| formula | space group | theory | result |
|---|---|---|---|
| TmCu2Ge2 | I4/mmm, no. 139 | DFT-r2SCAN | average Bader volume of Tm 15.7 Å³; average Bader volume of Cu 13.8 Å³; average Bader volume of Ge 19.1 Å³ |
| lead sesquioxide | Pmn21, no. 31 | DFT-r2SCAN | average Bader volume of Pb 17.3 Å³; average Bader volume of O 12.9 Å³ |